Simulation summary

According to HSE06, CaNiIn<sub>2</sub> [Cmcm] (r2SCAN-relaxed structure, a < c < b) has a ballistic conductance per unit area across the (111) plane of 0.517 ×10¹⁵ S/m².
At the r²SCAN level, YPd [Cmcm] (r2SCAN-relaxed structure, a < c < b) shows a ballistic conductance per unit area across the (111) plane of 0.670 ×10¹⁵ S/m².
At the HSE06 level, LiC6 [P6/mmm] (r2SCAN structure) shows a ballistic conductance per unit area across the (0001) plane of 0.317 ×10¹⁵ S/m², a ballistic conductance per unit area across the (10-10) plane of 0.704 ×10¹⁵ S/m², a ballistic conductance per unit area across the (11-20) plane of 0.693 ×10¹⁵ S/m² and a ballistic conductance per unit area across the (10-11) plane of 0.537 ×10¹⁵ S/m².
According to r²SCAN, paolovite (Pd<sub>2</sub>Sn) (r2SCAN-relaxed structure, b < a < c) has a ballistic conductance per unit area across the (001) plane of 0.465 ×10¹⁵ S/m², a ballistic conductance per unit area across the (100) plane of 0.546 ×10¹⁵ S/m², a ballistic conductance per unit area across the (010) plane of 0.578 ×10¹⁵ S/m², a ballistic conductance per unit area across the (110) plane of 0.577 ×10¹⁵ S/m², a ballistic conductance per unit area across the (101) plane of 0.505 ×10¹⁵ S/m² and a ballistic conductance per unit area across the (011) plane of 0.554 ×10¹⁵ S/m².